Task: estimate the PBEsol+U result for substitutional palladium on the magnesium site in MgO (1 out of 27).
Answer: net spin moment of the cell 2 μB and largest spin moment on one atom 1.236 μB

Task: estimate the PBEsol result for the (010) surface of In3Al2P4As (space group Imm2) (4.1 Å film).
Answer: ionization energy 5.3 eV

Q: What does rev-vdW-DF2 give for a (001) film of Se (about 11 Å thick, with Te for the outermost Se)?
A: The mean distance to the nearest neighbour is 2.580 Å, the height between the outermost atoms is 9.595 Å and the distance from a replaced site to the nearest atom of the rest of the film is 2.727 Å.

Task: estimate the PBEsol result for Cd4ZnHg3Se4Te4 (space group Cm).
Answer: density 6.594 g/cm³, mean distance to the nearest neighbour 2.659 Å, lattice constant a 29.04 Å, lattice constant b 4.420 Å, lattice constant c 7.655 Å and β of the conventional cell 95.09 °

Q: What does r2SCAN-L give for Cr2Rh3 (space group I4/mmm)?
A: The density of states within about 0.2 eV of the Fermi level is 0.995 states/eV per atom.

Q: What does r²SCAN give for AlTi2 (space group Pnma)?
A: The density of states within about 0.4 eV of the Fermi level is 0.883 states/eV per atom.

Task: estimate the PBEsol result for the neutral aluminum vacancy (14-fold site) in Al6Ni2CoRu3 (space group I4/mmm) (periodic cell with 24 atoms).
Answer: density of states within about 0.4 eV of the Fermi level 0.507 states/eV per atom

Q: What does HISS+SOC give for the (100) surface plane of ordered CdS0.8Se0.2 (space group I-4) (film thickness 4.6 Å)?
A: The calculated smallest direct gap is 2.987 eV.

Q: What does LDA give for Ca2MgCu2 (space group P-3m1)?
A: The density of states within about 0.4 eV of the Fermi level is 0.681 states/eV per atom.

Q: What does PBEsol give for the neutral oxygen vacancy (5-fold site) in VCa6O8 (space group I4/mmm) (periodic cell with 30 atoms) (remark: doubtful: the average over energy may be far from the value at the Fermi level itself, and can even change the other way)?
A: The density of states within about 0.4 eV of the Fermi level is 0.257 states/eV per atom.

Q: What does PBEsol give for the (11-20) surface plane of BiCuS2 (space group R-3m) (film thickness 8.3 Å)?
A: The surface energy is 0.2 J/m2.

Q: What does LDA give for the (100) surface plane of Ta2ZrC (space group Cmmm) (film thickness 4.8 Å) (remark: doubtful: it includes the strain energy of another functional's geometry)?
A: The surface energy is 2.7 J/m2.